First-principles data

TaMoReS6 (space group Cm) was studied in DFT (LDA), where its hole effective mass (harmonic mean over directions) equals 0.976 m_e.
Sr2SiO4 (space group Fddd) was studied in DFT-r2SCAN (remark: doubtful), where its hole effective mass (harmonic mean over directions) equals 2.214 m_e.
Within r2SCAN+rVV10, a sheet of SnGeS2Se2 (space group P21/m) (2 layers) is found to have a hole effective mass (harmonic mean over directions) of 0.433 m_e.
ZrTi3Pd4In2Sb2 (space group C2) was studied in HSE12, where its hole effective mass (harmonic mean over directions) equals 0.729 m_e.
Within DFT (LDA), a sheet of SnH2F2 (space group P21) (1 layer) is found to have a hole effective mass (harmonic mean over directions) of 2.033 m_e.
Within DFT-PBEsol, In2S2Se (space group R-3m) is found to have a hole effective mass (harmonic mean over directions) of 0.866 m_e.
Sb2SnTe5 (space group P1) was studied in r2SCAN+D3(BJ) (remark: doubtful), where its hole effective mass (harmonic mean over directions) equals 0.507 m_e.
Pb2Sn2S3Se (space group P4mm) was studied in DFT-r2SCAN (remark: doubtful: the gap is so narrow that the bands may be inverted), where its hole effective mass (harmonic mean over directions) equals 0.185 m_e.